Simulation summary

a-Al$_2$O$_3$/a-InGaZn$_4$O$_7$ stack, O atom (bonded to 2 Al at 1.77 to 1.79 Å and 1 In at 2.09 Å; bonded to the added In; 0.1 Å into the amorphous Al2O3 from the interface) at In on Al's site (charge 0; 0.9 Å into the amorphous Al2O3 from the interface) in a stack by HSE06 (remark: one small model of the interface) → ground-state intrinsic atomic orbital (IAO) charge on the oxygen atom -0.90 e
In-Ga-Zn oxide (amorphous, 1:2:1 metal atomic ratio), O vacancy (charge +1; the missing O was bonded to 3 Ga; nearest metals Ga at 1.8 Å, Ga at 1.9 Å, Ga at 2.2 Å, Zn at 2.8 Å and Ga at 3.5 Å) by r2SCAN (remark: not checked against measurements; a learned potential made the glass; this form is never the stable one in HSE06) → standard deviation of the complete electron paramagnetic resonance line shape from hyperfine coupling to indium, gallium and hydrogen nuclei 105.3 mT, standard deviation σ of the entire In, Ga and H hyperfine pattern in ESR after removing the nucleus with the largest contribution 10.2 mT, normalized participation ratio of the spin density (~170-atom cell) 0.031
AlP (F-43m) with Se on 3.12% of the P sites (7.6×10²⁰ cm⁻³), periodic array of neutral dopants, at the undoped r2SCAN lattice, no spin-orbit coupling by HSE06 on r²SCAN geometries (remark: this method missed its lab check) → computed bandgap shift upon doping, measured between the host-like band edges -0.011 eV
4H-SiC in P63mc, C on Si's site next to vanadium (V, which isn't a vacancy) on Si's site, 4H polytype, charge 0, spin 1/2, on the quasi-cubic site of Si and the quasi-cubic site of Si, about C1 symmetry, nucleus: V with 4 C at 1.96 to 1.99 Å, part of the defect and with the most spin by DD-PBE0 on HSE06 geometries (remark: transition-metal guests' couplings missed their lab check; the orbital term is left out, and may be large) → Fermi contact contribution to the ⁵¹V hyperfine coupling -51.7 MHz, ⁵¹V anisotropic hyperfine coupling constant b (A$_∥$ = A$_{iso}$ + 2b) 84.7 MHz